Task: estimate the r²SCAN result for a (21-30)-oriented vanadium monosulfide surface in P6<sub>3</sub>/mmc (S termination above 2 V, S and S).
Answer: E<sub>surf</sub> 1.4 J m⁻²

Q: What does r²SCAN give for a (100)-oriented Ho<sub>2</sub>CdGe<sub>2</sub> surface in P4/mbm (half a plane of Cd termination above Ge)?
A: The E<sub>surf</sub> is 1.2 J m⁻².

Task: estimate the r²SCAN result for the (110) surface of SrGeO3 in Pm-3m (ending in half a plane of O over SrGeO).
Answer: E<sub>surf</sub> 1.3 J m⁻²

Q: What does r²SCAN give for the (100) surface of alpha-CsHF2 in I4/mcm (ending in F over CsH)?
A: The E<sub>surf</sub> is 0.2 J m⁻².

Task: estimate the r²SCAN result for a (01-12)-oriented Ti<sub>5</sub>Al<sub>2</sub>C<sub>3</sub> MAX phase surface (half a plane of TiC termination above Al).
Answer: E<sub>surf</sub> 2.7 J m⁻²

Q: What does r²SCAN give for a (110)-oriented Na<sub>3</sub>NiH<sub>5</sub> surface in Cmcm (H termination above Na)?
A: The E<sub>surf</sub> is 0.4 J m⁻².

Q: What does r²SCAN give for a (100)-oriented Zr<sub>3</sub>Pd<sub>4</sub>Bi<sub>2</sub>Sb<sub>2</sub> surface in I-42m (2 Pd termination above Zr<sub>3</sub>Bi<sub>2</sub>Sb<sub>2</sub>)?
A: The E<sub>surf</sub> is 1.2 J m⁻².

Task: estimate the r2SCAN+rVV10 result for a (100)-oriented CsI<sub>4</sub> surface in P2<sub>1</sub>/c (half a plane of I termination above half a plane of I and I).
Answer: E<sub>surf</sub> 0.2 J m⁻²

Task: estimate the r2SCAN+rVV10 result for the (001) surface of La2NiSb in Pnma (ending in La over Sb).
Answer: E<sub>surf</sub> 1.0 J m⁻²

Q: What does r²SCAN give for a (103)-oriented Hf<sub>2</sub>Ag surface in I4/mmm (Hf<sub>2</sub>Ag termination above Hf<sub>2</sub>Ag)?
A: The E<sub>surf</sub> is 1.9 J m⁻².

Q: What does r²SCAN give for the (10-10) surface of Gd3CuSiS7 in P63 (ending in S over S and Gd)?
A: The E<sub>surf</sub> is 0.7 J m⁻².

Q: What does r²SCAN give for the (10-12) surface of Mo2Ga2C in P63/mmc (ending in Mo over Ga)?
A: The E<sub>surf</sub> is 1.8 J m⁻².

Q: What does r2SCAN+U give for a (100)-oriented iron trifluoride surface in Pm-3m (half a plane of F termination above FeF<sub>2</sub>)?
A: The E<sub>surf</sub> is 0.7 J m⁻².

Task: estimate the r2SCAN+rVV10 result for a (210)-oriented Sr<sub>3</sub>LaP<sub>3</sub> surface in P2<sub>1</sub>3 (2 Sr termination above P).
Answer: E<sub>surf</sub> 1.1 J m⁻²

Task: estimate the r²SCAN result for a (010)-oriented LaAsS<sub>3</sub> surface in Pna2<sub>1</sub> (S termination above 2 S).
Answer: E<sub>surf</sub> 0.6 J m⁻²

Task: estimate the r2SCAN+rVV10 result for the (10-2) surface plane of Rb3SmP2S8 in P21 (outermost layer Rb, subsurface 2 S, S (out of PS2), Rb, PS (out of PS2) and P).
Answer: E<sub>surf</sub> 0.2 J m⁻²